## beta-cadmium diphosphide (P4_32_12, #96), (103) surface plane, top layer P, then Cd, from the bulk band edges
HSE06 hybrid DFT results
electron affinity χ: 3.50 eV

## wurtzite beryllium monoxide, pair made of a H interstitial defect and substitutional B on the Be site
PBE0 results
pair binding energy (B_Be^• + H_i^• -> (B_Be–H_i)^••, positive means attraction): -0.68 eV
pair binding energy (B_Be^• + H_i′ -> (B_Be–H_i)^×, positive means attraction): 1.31 eV
pair binding energy (B_Be′ + H_i′ -> (B_Be–H_i)′′, positive means attraction): 0.96 eV

## Mg6Ir (Cmcm, #63), (110) surface plane, top layer Mg, then 2 Mg
r2SCAN meta-GGA results
surface energy: 0.88 J/m2

## ThSiSe (I4/mmm, #139), (103) surface plane, top layer Si, then Se
r2SCAN meta-GGA results
work function Φ: 4.28 eV